Calculated properties

## thermal ALD of TiSi2 on Si-terminated C54-TiSi2(111) from Ti(CH3)2Cp2, then SiH4, then H2, doses: 10 Pa for 2 s then 100 Pa for 10 s then 100 Pa for 10 s, with 5 s purges
a mean-field microkinetic model on RPBE//rev-vdW-DF2 (worse than guessing on published processes) results
remark: this model missed its lab check; the model has no sink for the precursor's carbon, so any that stays limits growth; saturation is unsure, as dense layers rebuild the surface; no growth of TiSi2; that may be false, as this functional puts deposition too far uphill
net Si growth per cycle at 100 °C: 0.00 atoms/nm²
net Ti growth per cycle at 100 °C: 0.00 atoms/nm²
net Si growth per cycle at 200 °C: 0.00 atoms/nm²
net Ti growth per cycle at 200 °C: 0.00 atoms/nm²
net Si growth per cycle at 300 °C: 0.00 atoms/nm²
net Ti growth per cycle at 300 °C: 0.00 atoms/nm²

## WSi2 film grown by thermal ALD from sequential W(C6H6)2 and SiH2I2 exposures, in that order, on Si-terminated tetragonal-phase WSi2(112), doses: 10 Pa for 2 s then 100 Pa for 10 s, with 5 s purges
a mean-field microkinetic model on r2SCAN+rVV10//rev-vdW-DF2 (worse than guessing on published processes) results
remark: this model missed its lab check; the model has no sink for the precursor's carbon, so any that stays limits growth; some by-products' volatility is assumed; saturation is unsure, as dense layers rebuild the surface; no growth of WSi2, with solid SiC favoured; that may be false, as this functional puts deposition too far uphill
net Si growth per cycle at 400 °C: 0.00 atoms/nm²
net W growth per cycle at 400 °C: 0.00 atoms/nm²

## thermal ALD of TaSi2 on Si-terminated TaSi2(10-12) using Ta(N(CH3)2)5 followed by SiH3Cl, doses: 10 Pa for 2 s then 100 Pa for 10 s, with 5 s purges
a mean-field microkinetic model on rev-vdW-DF2 (worse than guessing on published processes) results
remark: this model missed its lab check; the model has no sink for the precursor's carbon, so any that stays limits growth; saturation is unsure, as dense layers rebuild the surface; no growth of TaSi2, with solid Si3N4 favoured; that may be false, as this functional puts deposition too far uphill
net Si growth per cycle at 100 °C: 0.00 atoms/nm²
net Ta growth per cycle at 100 °C: 0.00 atoms/nm²